DFT results

* BaInGaS4 (I-4): HSE06 calculated smallest direct gap 3.38 eV, crystallographic density D<sub>x</sub> 3.88 g/cm3, E<sub>compound</sub> − E<sub>competing</sub> phases 53 meV per atom
* Co<sub>4</sub>YLu (F-43m, no. 216): r2SCAN, Reuss's bound at 300 K bulk modulus in the Reuss approximation at room temperature from the r2SCAN meta-GGA 113.3 GPa
* Sc2PdSi3 (P63/mmc): r2SCAN formation enthalpy -0.81 eV/atom
* BaIn4Te7 (Pmn21): HSE06 calculated smallest direct gap 1.59 eV, calculated electronic band gap E<sub>g</sub> with SOC included 1.37 eV
* Be2Si2C3 (P42/nmc), (103) surface: r2SCAN E<sub>surf</sub> 2.48 J/m2
* TaMn11Ga3Sn (Pm-3m): r2SCAN formation enthalpy -0.13 eV/atom
* In<sub>4</sub>K<sub>4</sub>Ge<sub>19</sub> (P-43n, no. 218), (310) facet: r2SCAN (remark: may be polar) E<sub>surf</sub> 0.69 J/m2
* ordered Sn<sub>0.375</sub>Ge<sub>0.5</sub>Si<sub>0.125</sub> (I-42m, no. 121): r2SCAN+rVV10 bulk elastic modulus 63 GPa
* Ag4SeO4 (I-4): HSEsol net magnetic moment μ 0.00 μ_B/atom
* BaMn<sub>2</sub>VO<sub>8</sub>As (I-42d, no. 122): r2SCAN+U calculated smallest direct gap 2.67 eV
* Ga<sub>2</sub>TlNaTe<sub>3</sub> (C2/m, no. 12): an optimally tuned hybrid (PBE-based) optimally tuned short-range exact-exchange fraction 30.5 %, WF spread Ω for the orbital used to tune the hybrid 5.08 Å²
* MgMn(CN2)2 (R-3m): r2SCAN G 31 GPa, Young's modulus E 85 GPa